AgGe2SiP4 (Fmm2); r2SCAN meta-GGA; reflectance at 450 nm 39 %; reflectance at 550 nm 36 %; reflectance at 633 nm 36 %; reflectance at 650 nm 36 %
GdYbCd2 (Fm-3m); r2SCAN meta-GGA; reflectance at 450 nm 50 %; reflectance at 550 nm 53 %; reflectance at 633 nm 49 %; reflectance at 650 nm 49 %
Y4Rh2Au (R-3m); r2SCAN meta-GGA; reflectance at 450 nm 39 %; reflectance at 550 nm 47 %; reflectance at 633 nm 57 %; reflectance at 650 nm 57 %
CaPd2SbH (Cmcm); r2SCAN meta-GGA; reflectance at 450 nm 33 %; reflectance at 550 nm 32 %; reflectance at 633 nm 34 %; reflectance at 650 nm 34 %